crystal & space group & method & heat of formation [eV per atom] \\
\hline
CaHg₂Cd₂O₄(OH)F & C2/m & r2SCAN+rVV10 & -1.5 \\